DFT results

With r²SCAN on r²SCAN+rVV10 geometries, we obtain for a C atom (bonded to H, C and 2 Co) of intact adsorbed dicobalt hexacarbonyl tert-butylacetylene on hydroxylated monoclinic HfO2 (-111) facet with 2.3 terminal OH and 2.3 μ-OH groups per nm² (θ = 0.76 nm⁻²) a C Bader charge (ground state) of -0.40 e.